DFT results

At the r²SCAN+rVV10 level, a neutral As atom on C's site in H/diamond(001)-(2×1) (surface cell area 1.01 nm²) (remark: this method missed its lab check; a carrier lies partly on the slab's underside; its electronic state is in doubt; may include the trapping of the dopant's carrier) shows an E_seg, 9th → 3rd layer, between dimer rows (negative if favorable) of -2.26 eV, an E_seg, 9th → 3rd layer, under a dimer row (negative if favorable) of 0.25 eV, an E(layer 4, between dimer rows) − E(layer 9) of -1.29 eV, an E_seg, 9th → 4th layer, under a dimer row (negative if favorable) of 0.69 eV and a segregation energy from the ninth to the sixth atomic layer, negative if favourable of -0.05 eV.